Simulation summary

compound, symmetry, case, method, net magnetization [Bohr magnetons per atom]
MoNbSeTe₃, "P3m1, No. 156", in the MoVSeTe₃ lattice, optB86b-vdW, 0.05
FeAu, P4/mmm, -, DFT-HSE06, 1.64
intermetallic Mn₂CoPtNi₂, "P4mm, No. 99", -, DFT-HSE06, 1.95
Ti2Si2O7, C2/m, +2.25% uniaxial strain along [010], DFT (LDA), 0.17
iron cadmium germanide Fe₄Cd₃Ge, "P4/mmm, No. 123", in the Fe₄Al₃Ge lattice, DFT (LDA), 0.55
Mn2CoInN, P4/mmm, "+2% biaxial strain in the (001) plane, other dimensions held", DFT-PBEsol, 0.75
intermetallic Ni₅In, "Cmmm, No. 65", AFM stacking of FM (100) layers, WC, 0.00
barium molybdenum tungsten oxide BaMoWO₆, "P-31c, No. 163", -, MVS, 0.22